BiBaN$_{3}$ [Pm$\bar{3}$m] by HISS => volume 16 Å³ per atom
CaFeRuNi3 [P6/mmm], 2 + 2 superlattice by r²SCAN => density of states within about 0.4 eV of the Fermi level 0.716 states/eV per atom, spin polarisation near the Fermi level -34.38 %, largest spin moment on one atom 3.027 μB
Cd$_{5}$ZnS$_{2}$Te$_{4}$ [P3m1] by Stillinger-Weber (force field) => volume 30 Å³ per atom
PbAt$_{2}$, two-dimensional (2D) nanosheet by HSE06 => calculated smallest direct gap 3.092 eV
W [Im-3m] by HSE06 => bulk modulus 332 GPa [lab value: bulk modulus 312 GPa]
NbSeS [R3m], SL with (m, n) = (1, 1) by rev-vdW-DF2 => density of states within about 0.4 eV of the Fermi level 0.546 states/eV per atom
MnMgSe$_{2}$ [P4/mmm], SL with (m, n) = (1, 1) by rSCAN (remark: not the ground state) => largest spin moment on one atom 4.489 μB
Ti2SnP [P63/mmc] by PBEsol => volume 18 Å³ per atom